DFT results

Crystal & Space group & System & Theory & E$_{vac}$ − E$_{VBM}$ [eV] & expt. \\
\hline
BaCa3Ge2 & Pmc21 & (110) surface, 8.6 Å film & TM & 2.47 & - \\
AgCl$_{2}$Cs & - & slab cut parallel to the (001) plane, film thickness ~11 Å & HSE06@PBE & 6.58 & - \\
HgS & Pmmn & (100) slab, slab thickness = 4.2 Å & PBEsol & 5.76 & HgS (phase not stated): ionisation energy = 5.9 eV (photoelectric threshold) \\
chalcopyrite BeGeN$_{2}$ & - & (110) slab, slab thickness = 5.9 Å & r2SCAN & 6.19 & - \\
MgSnSi2O6 & C2/c & (001) surface, 5.1 Å film & rev-vdW-DF2 & 6.96 & - \\
BiNa$_{3}$ & P$\bar{3}$c1 & (0001) slab, slab thickness = 14.4 Å & LDA & 3.11 & - \\
BaF$_{4}$Mg & Cmcm & (010) slab, slab thickness = 7.2 Å & PBEsol & 8.29 & - \\
AuKS$_{3}$ & C2/c & (001) slab, slab thickness = 13.8 Å & HSE06 & 5.42 & - \\